First-principles data

PBE predicts that a slab model of the (110) surface of PdCo2 (approximately 7 Å thick, {100} in cubic notation) has a vacuum work function of 4.29 eV.